C10H22O4SeSn2 [P-1, #2]
functional: r²SCAN+rVV10
bulk over shear modulus: 2.19
longitudinal sound speed: 2.98 km/s
transverse sound speed: 1.59 km/s
mean sound speed: 1.77 km/s
Debye temperature: 246 K
minimum lattice thermal conductivity: 0.75 W/(m K)

KBi2CuS4 [Cmc21, #36]
functional: DFT (r2SCAN)
electron mass (along a): 0.17 m_e
electron mass (along b): 0.50 m_e
electron mass (along c): 2.3 m_e

Au2SbSe [R-3m, #166]
functional: DFT (r2SCAN)
plasma frequency: 6.85 eV
rms Fermi velocity: 10.1 ×10⁵ m/s
resistivity times mean free path: 11.3 ×10⁻¹⁶ Ω m²
lowest plasma frequency: 6.46 eV
highest plasma frequency: 7.04 eV
resistivity times mean free path along best axis: 10.7 ×10⁻¹⁶ Ω m²

Ba3Rh2O7 [I4/mmm, #139]
functional: DFT (r2SCAN)
colour CIELAB (L*): 57
colour CIELAB (a*): -5
colour CIELAB (b*): 13
colour CIELAB (C*): 14

Ba3SrAm2Ir2O12 [P-4]
functional: DFT (r2SCAN)
computed whole band gap of the insulating spin: 2.93 eV

Ag3AuS2 [I4132, #214]
functional: DFT (r2SCAN)
electron density of states mass: 0.24 m_e
effective density of conduction states at 300 K: 3e+18 per cm³
distance to the next conduction band: 0.55 eV
hole mass: 0.83 m_e
hole density of states mass: 1.2 m_e
effective density of valence states at 300 K: 3.5e+19 per cm³

La4BiTeS2 [Imma, #74]
functional: r²SCAN+rVV10
volume: 30 Å³/atom

C10H19N2O5P [P-1]
functional: r²SCAN+rVV10
hole mass (at 5° from a): 5.0 m_e
hole mass (at 15° from the normal to the ac plane): 20 m_e
hole mass (at 2° from the normal to the ab plane): 41 m_e

Y3In5S12 [P21/m, #11]
functional: DFT (r2SCAN)
bulk over shear modulus: 2.41
longitudinal sound speed: 4.71 km/s
transverse sound speed: 2.43 km/s
mean sound speed: 2.73 km/s
Debye temperature: 287 K
minimum lattice thermal conductivity: 0.67 W/(m K)

ScNiC2 [Amm2, #38]
functional: DFT (r2SCAN)
bulk modulus: 182 GPa

Cu4Mg2V6O21 [P1, #1]
functional: DFT (r2SCAN)
electron mass (at 5° from [1−10]): 4.1 m_e
electron mass (at 5° from [110]): 16 m_e

Cs3LaNp2Se6 [C2/m, #12]
functional: r²SCAN+rVV10
volume: 35 Å³/atom

Ba3AgGa [C2/m]
functional: DFT (r2SCAN)
field gradient Vzz (Ag): -3.66 ×10²¹ V/m²
field gradient's asymmetry (Ag): 0.53
field gradient Vzz (Ga): 5.87 ×10²¹ V/m²
field gradient's asymmetry (Ga): 0.82
quadrupole coupling size (Ga): 24.3 MHz
highest NQR line (Ga): 13.4 MHz

CuClF10 [P21/c, #14]
functional: hybrid DFT (HSE06)
computed least direct gap: 1.87 eV
computed band gap with spin-orbit coupling: 1.81 eV

Pb2MnReO6 [I4mm, #107]
functional: hybrid DFT (HSE06)
sizes of the largest moments within atomic spheres (Mn): 4.04 μB
sizes of the largest moments within atomic spheres (Re): 0.35 μB

Rb2AgVSe4 [Fddd, #70]
functional: r²SCAN + SOC
valence spin splitting: 0.00 meV
valence spin splitting coefficient α: 0.00 eV Å
conduction spin splitting: 0.00 meV
conduction spin splitting coefficient α: 0.00 eV Å